Task: estimate the r2SCAN result for orthorhombic RbMoO₂(AsO₄) [Fddd].
Answer: hole mass (along c) 8.4 m_e, hole mass (along b) 11 m_e and hole mass (along a) 14 m_e

Q: What does r2SCAN give for monoclinic K₃Y₂RhO₆ [C2/m]?
A: The hole mass (at 4° from the normal to the bc plane) is 8.3 m_e, the hole mass (along b) is 9.4 m_e and the hole mass (at 4° from c) is 11 m_e.

Q: What does r2SCAN give for monoclinic LiSb(BO₃)₂ [P2₁/c]?
A: The hole mass (at 6° from the normal to the ab plane) is 2.8 m_e, the hole mass (along b) is 12 m_e and the hole mass (at 6° from a) is 12 m_e.

Q: What does r²SCAN+U+rVV10 give for monoclinic SrMnCl₆ [C2/c]?
A: The hole mass (at 22° from the normal to the bc plane) is 4.2 m_e, the hole mass (at 20° from [10−1]) is 7.8 m_e and the hole mass (along b) is 8.7 m_e.

Q: What does r²SCAN+U+rVV10 give for monoclinic In₂TiF₆ [C2/m]?
A: The hole mass (at 8° from the normal to the ab plane) is 0.56 m_e, the hole mass (at 8° from a) is 0.68 m_e and the hole mass (along b) is 1.2 m_e.

Task: estimate the r²SCAN+rVV10 result for monoclinic Na₂CaCeSe₄ [P2/m].
Answer: hole mass (at 3° from [101]) 1.1 m_e, hole mass (at 3° from [10−1]) 3.1 m_e and hole mass (along b) 3.2 m_e

Task: estimate the r²SCAN+rVV10 result for triclinic C₁₈H₁₆O₄S₂ [P1̄].
Answer: hole mass (at 15° from the normal to the bc plane) 2.1 m_e and hole mass (at 6° from [1−1−1]) 9.5 m_e

Q: What does r²SCAN+rVV10 give for NaICl3 [C2/m]?
A: The hole mass (at 12° from c) is 6.4 m_e, the hole mass (along b) is 8.4 m_e and the hole mass (at 12° from the normal to the bc plane) is 8.5 m_e.

Q: What does r²SCAN+U give for orthorhombic NaLiFeCl₄ [Imma]?
A: The hole mass (along c) is 20 m_e, the hole mass (along a) is 46 m_e and the hole mass (along b) is 46 m_e.

Task: estimate the r2SCAN result for orthorhombic KBi₃O₄I₂ [Amm2].
Answer: hole mass (along b) 0.73 m_e and hole mass (along a) 0.77 m_e

Task: estimate the r²SCAN+rVV10 result for tetragonal K₄RhSbCl₁₂ [P4/mmm].
Answer: hole mass (in the ab plane) 1.8 m_e

Task: estimate the r2SCAN result for monoclinic Cs₂H₆TeO₆Cl₂ [P2₁/c].
Answer: hole mass (at 6° from the normal to the ab plane) 8.2 m_e, hole mass (along b) 17 m_e and hole mass (at 6° from a) 29 m_e

Task: estimate the r2SCAN result for triclinic sodium orthoplumbate [P1̄].
Answer: hole mass (at 12° from [111]) 9.5 m_e, hole mass (at 14° from [1−10]) 14 m_e and hole mass (at 15° from [11−1]) 16 m_e

Task: estimate the r²SCAN+U result for orthorhombic CsBaCoF₆ [Imma].
Answer: hole mass (along c) 14 m_e, hole mass (along b) 17 m_e and hole mass (along a) 30 m_e

Task: estimate the r²SCAN+rVV10 result for rhombohedral RbAg₂BiCl₆ [R3].
Answer: hole mass (in the ab plane) 1.8 m_e and hole mass (along c) 1.2 m_e

Task: estimate the r²SCAN+rVV10 result for tetragonal ThPoO [P4/nmm].
Answer: hole mass (in the ab plane) 0.27 m_e and hole mass (along c) 1.2 m_e

Task: estimate the r2SCAN result for orthorhombic AgNb₂F₁₁ [Ibam].
Answer: hole mass (along c) 13 m_e and hole mass (along b) 35 m_e

Q: What does r2SCAN give for orthorhombic caesium difluorophosphate [Pnma]?
A: The hole mass (along b) is 19 m_e, the hole mass (along c) is 36 m_e and the hole mass (along a) is 47 m_e.

Task: estimate the r²SCAN+rVV10 result for Ba2NiZrS5 [Cmc21].
Answer: hole mass (along a) 0.34 m_e, hole mass (along c) 1.9 m_e and hole mass (along b) 2.3 m_e

Q: What does r²SCAN+rVV10 give for Gd(OH)2I [P21/m]?
A: The hole mass (along b) is 0.37 m_e, the hole mass (at 7° from a) is 1.6 m_e and the hole mass (at 7° from the normal to the ab plane) is 6.0 m_e.

Q: What does r²SCAN+rVV10 give for rhombohedral RbIrTe₂ [R3̄m]?
A: The hole mass (in the ab plane) is 0.82 m_e and the hole mass (along c) is 2.5 m_e.

Task: estimate the r²SCAN+rVV10 result for rhombohedral KAuBr₂ [R3̄m].
Answer: hole mass (in the ab plane) 6.4 m_e and hole mass (along c) 1.2 m_e

Q: What does r²SCAN+U give for MnNb2O6 [Pbcn]?
A: The hole mass (along a) is 6.3 m_e, the hole mass (along c) is 11 m_e and the hole mass (along b) is 15 m_e.

Q: What does r²SCAN+rVV10 give for tetragonal K₂InAlSe₄ [I4̄]?
A: The hole mass (in the ab plane) is 1.3 m_e and the hole mass (along c) is 0.48 m_e.

Q: What does r²SCAN+rVV10 give for monoclinic YUS₄ [C2/m]?
A: The hole mass (along a) is 28 m_e.

Q: What does r2SCAN give for triclinic Rb₃H₃As₂O₈ [P1]?
A: The hole mass (at 9° from [1−10]) is 8.0 m_e and the hole mass (at 10° from [110]) is 24 m_e.

Task: estimate the r2SCAN result for Na3LiSn2O6 [C2/m].
Answer: hole mass (along a) 3.4 m_e, hole mass (along b) 3.8 m_e and hole mass (normal to the ab plane) 22 m_e

Q: What does r²SCAN+rVV10 give for BiCdBr [Cm]?
A: The hole mass (at 10° from the normal to the bc plane) is 0.24 m_e, the hole mass (at 10° from c) is 1.8 m_e and the hole mass (along b) is 1.8 m_e.

Q: What does r2SCAN give for monoclinic K₂HgF₅ [C2/c]?
A: The hole mass (along c) is 0.87 m_e.

Q: What does r²SCAN+rVV10 give for Rb2TcI4Br2 [C2/m]?
A: The hole mass (along b) is 0.61 m_e, the hole mass (normal to the ab plane) is 0.64 m_e and the hole mass (along a) is 12 m_e.

Task: estimate the r²SCAN+rVV10 result for monoclinic CsZnCl₃ [C2/m].
Answer: hole mass (at 12° from [101]) 1.1 m_e, hole mass (along b) 3.6 m_e and hole mass (at 26° from [10−1]) 12 m_e

Task: estimate the r2SCAN result for Cs2Ce(BO3)2 [R-3m].
Answer: hole mass (in the ab plane) 1.7 m_e